Computed values

WMoSSe3 [P2/m], freestanding sheet, 2L by rVV10 => computed minimum direct energy gap 1.283 eV
CdI2-type SiS2, C dopant on a S site (C_S), on 1 of 48 sublattice sites by r2SCAN+D3(BJ) => substitution energy 4.48 eV
Zr4GaSnC2 [P-6m2], neutral Sn on the Ga site (Sn_Ga), supercell size: 32 atoms, reference: pure elements by PBEsol => formation enthalpy -0.46 eV
LaNi2In [P63/mmc], (10-10)-oriented surface, 11.5 Å thick film by r2SCAN => surface energy 1.45 J/m^2
V7Co [I4/mmm], (100) surface, 8.2 Å film by HSE06 => computed electronic band gap 0.00 eV
Pt7Ag5 [P2/m] by r2SCAN-L => mean density of states in a window of roughly ±0.4 eV centred on E_F 0.838 states/eV per atom
HfZrTa2Te8 [P-3m1], I dopant on a Te site (I_Te) (site 1 of 4), on 1 of 24 sublattice sites by r2SCAN+D3(BJ) => substitution energy -0.40 eV
SnGe9Si6 [R3m] by vdW-DF-cx => computed width of the largest electronic gap close to E_F 0.209 eV, computed gap between the highest occupied and lowest unoccupied levels 0.209 eV
Hf4ZrSTe9 [Cm] by rVV10 => ΔE_f -0.86 eV/atom
TiSiO4 [P-421m], (001)-oriented surface, 17.1 Å thick film by PBEsol => electron affinity 3.40 eV
Cr3Si-type Nb3Al, Au dopant on an Al site (Au_Al), on 1 of 8 sublattice sites by WC => mean density of states in a window of roughly ±0.4 eV centred on E_F 1.205 states/eV per atom
Al4Hf2ZrC6 [R3m], Sn dopant on an Al site (Sn_Al) (site 3 of 4), on 1 of 16 sublattice sites by PBEsol => substitution energy 1.89 eV